Calculated properties

a-InGaZnO4 at a low density of 5.53 g/cm³, Zn atom (neighbours O at 2.00, 2.03, 2.07 and 2.19 Å; H at 1.78 Å; nearest metal Ga at 2.87 Å; 1.78 Å from the defect) at an O vacancy holding one H (charge 0; as H on metal; the missing O was bonded to 1 Ga and 2 Zn; nearest metals Zn at 1.6 Å, Zn at 1.8 Å, Ga at 2.2 Å, Zn at 3.3 Å and Ga at 3.3 Å); HSE06 on r2SCAN geometries (remark: not checked against measurements; a learned potential made the glass; the isotropic part lacks core polarization; this form is never the stable one in HSE06); A_iso(⁶⁷Zn): 41.8 MHz; principal ⁶⁷Zn hyperfine coupling constant of smallest magnitude: 39.5 MHz; ⁶⁷Zn hyperfine coupling Ayy (intermediate-magnitude principal value): 40.1 MHz; largest-magnitude principal component of the zinc-67 hyperfine interaction: 45.9 MHz